r2SCAN on r2SCAN+rVV10 geometries gives a surface Ru atom (bonded to 9 Ru, and to N of the adsorbate; level with the adsorbate-free surface's top heavy atom) beside intact adsorbed 1,2,4-triazole on pristine ruthenium (0001) substrate (adsorption density 0.99 nm⁻²) a Bader charge of Ru (ground state) of 0.12 e and a Bader charge of Ru (with the core hole, counting its charge) of -0.17 e. r2SCAN predicts that atomic Ru incorporated interstitially in a-C:H ([H] = 36 at.%) (charge state 0, ground-state site in each structural model, averaged over models) (remark: the glass is a bond-switching model) has a Bader charge of Ru of 0.60 e and a net spin moment of 0 μB. rev-vdW-DF2 gives one Ru atom on a perfect, vacancy-free 1H-TaS₂ ML sheet (freestanding) (in the ground-state configuration) a Bader charge of Ru of 0.00 e, a Hirshfeld moment of Ru of 0.00 μB and a net spin moment of 0 μB. r2SCAN on r2SCAN+rVV10 geometries gives a surface Ru atom (bonded to 6 Al and 4 Ru, and to C of the adsorbate; 0.1 Å above the adsorbate-free surface's top heavy atom) beside intact adsorbed CF3 on pristine RuAl (110) facet (adsorption density 1.00 nm⁻²) (remark: at best metastable, as a reacted form is lower) a Bader charge of Ru (ground state) of -1.35 e and a Bader charge of Ru (with the core hole, counting its charge) of -1.32 e. r2SCAN+rVV10 gives one Ru atom on free-standing monolayer 1H-MoSe2 with a vacancy of one Mo and all its six Se neighbours (where it lands) a Bader charge of Ru of -0.12 e, a Hirshfeld moment of Ru of 0.00 μB, a net spin moment of 0 μB, a shortest Ru-Se distance of 2.44 Å and a shortest Ru-Mo distance of 2.56 Å. r2SCAN gives interstitial Ru in amorphous W₂C (optimized from starting points in the largest free-volume pockets, avg. over sites) (remark: a learned potential made the glass) a Bader charge of Ru (at the easiest hop's saddle) of -0.16 e, a Bader volume of Ru (at the easiest hop's saddle) of 14.9 Å³, a magnetic moment of Ru (at the easiest hop's saddle) of 0.0 μB and a distance from Ru to its nearest atom (at the easiest hop's saddle) of 2.04 Å. r2SCAN predicts that an extra Ru atom in amorphous Ta75Si25 (relaxed from the largest voids, mean over sites) (remark: a learned potential made the glass) has a Bader charge of Ru (at the easiest hop's saddle) of -1.30 e, a Bader volume of Ru (at the easiest hop's saddle) of 18.8 Å³, a magnetic moment of Ru (at the easiest hop's saddle) of 0.0 μB and a distance from Ru to its nearest atom (at the easiest hop's saddle) of 2.38 Å. r2SCAN predicts that interstitial Ru in amorphous Zr₂Al₂O₇ (charge state q = +2, arithmetic mean over cells) (remark: a learned potential made the glass) has a Bader charge of Ru (at the transition state of migration) of 1.04 e, a net spin moment (at the transition state of migration) of 0 μB, a distance from Ru to its nearest atom (at the transition state of migration) of 1.95 Å and a strain energy of the glass (at the transition state of migration) of 4.42 eV. r2SCAN predicts that ruthenium at the titanium position (Ru(Ti)) in tetragonal AlN₂Ti [I4₁/amd, #141] (alloy with an ordered atomic arrangement) has a Bader charge of Ru of 0.98 e, a magnetic moment of Ru of 0.0 μB, a relaxation volume of 0.1 Å³ and a shortest Ru-N distance of 2.12 Å. r2SCAN gives Ru substituted at the Ti position in non-crystalline TiSi (site average) (remark: a learned potential made the glass) a Bader charge of Ru of -1.01 e, a Bader volume of Ru of 18.9 Å³, a magnetic moment of Ru of 0.0 μB and a distance from Ru to its nearest atom of 2.39 Å. r2SCAN gives interstitial Ru in amorphous Ti₄₇N₃₃O₂₀ (optimized from starting points in the largest free-volume pockets, avg. over sites) (remark: a learned potential made the glass) a Bader charge of Ru (at rest) of -0.36 e, a Bader volume of Ru (at rest) of 19.0 Å³, a magnetic moment of Ru (at rest) of 0.0 μB and a distance from Ru to its nearest atom (at rest) of 2.03 Å. r2SCAN gives ruthenium diffusing interstitially in trigonal tantalum hemicarbide [P-3m1, #164] a Bader charge of Ru (at the transition state) of -0.98 e, a magnetic moment of Ru (at the transition state) of 0.0 μB, a relaxation volume (at the transition state) of 22.5 Å³, a shortest Ru-C distance (at the transition state) of 2.02 Å and a shortest Ru-Ta distance (at the transition state) of 2.15 Å. r2SCAN predicts that an extra Ru atom in amorphous Si3N4 (charge +1, mean over cells) (remark: a learned potential made the glass) has a Bader charge of Ru (at the transition state of migration) of 0.31 e, a net spin moment (at the transition state of migration) of 1 μB, a distance from Ru to its nearest atom (at the transition state of migration) of 2.00 Å and a strain energy of the glass (at the transition state of migration) of 2.61 eV. r2SCAN on r2SCAN+rVV10 geometries predicts that a Ru atom (in C7H9Ru; bonded to 5 C, and to 3 O of the surface) of the adsorbed product of the step O-H* + Ru(EtCp)2 → O-Ru(EtCp)* + EtCpH on hydroxylated α-Al2O3(0001), with 15.3 bridging OH per nm² (coverage 0.73 per nm²) (remark: the product may have lower forms) has a Bader charge of Ru (ground state) of 0.89 e, a Bader charge of Ru (with the core hole, counting its charge) of 0.71 e and an adsorbate's gain of Bader electrons with the core hole (which overstates the charge transfer) of 0.36. r2SCAN gives an extra Ru atom in amorphous AlN (charge +1, mean over cells) (remark: a learned potential made the glass) a Bader charge of Ru (at the start of migration) of -0.06 e, a net spin moment (at the start of migration) of 1.7 μB, a distance from Ru to its nearest atom (at the start of migration) of 1.97 Å and a strain energy of the glass (at the start of migration) of 2.96 eV. r2SCAN gives ruthenium diffusing interstitially in hexagonal molybdenum phosphide [P-6m2, #187] a Bader charge of Ru (at the transition state) of -0.25 e, a magnetic moment of Ru (at the transition state) of 0.0 μB, a relaxation volume (at the transition state) of 23.9 Å³, a shortest Ru-P distance (at the transition state) of 2.16 Å and a shortest Ru-Mo distance (at the transition state) of 2.17 Å. r2SCAN predicts that ruthenium diffusing by the vacancy mechanism in cubic niobium [Im-3m, #229] (substituting for Nb, as a complex with a vacant Nb site) has a Bader charge of Ru (in the lowest state) of -1.56 e, a magnetic moment of Ru (in the lowest state) of 0.0 μB, a relaxation volume (in the lowest state) of -13.5 Å³ and a shortest Ru-Nb distance (in the lowest state) of 2.77 Å. r2SCAN+rVV10 predicts that one ruthenium atom on free-standing monolayer 1H-WS₂ with one tungsten vacancy (where the adatom comes to rest) has a Bader charge of Ru of 0.56 e, a Hirshfeld moment of Ru of 0.22 μB, a net spin moment of 2 μB and a shortest Ru-S distance of 2.16 Å. r2SCAN gives ruthenium diffusing interstitially in cubic tantalum carbide [Fm-3m, #225] a Bader charge of Ru (at the transition state) of -0.17 e, a magnetic moment of Ru (at the transition state) of 0.0 μB, a relaxation volume (at the transition state) of 24.0 Å³, a shortest Ru-C distance (at the transition state) of 1.93 Å and a shortest Ru-Ta distance (at the transition state) of 2.11 Å. r2SCAN gives interstitial Ru in amorphous La₂O₃ (charge state -1, ground-state site in each structural model, averaged over models) (remark: a learned potential made the glass; charge or spin leaves the guest in some cells) a Bader charge of Ru of -0.34 e and a net spin moment of 1 μB.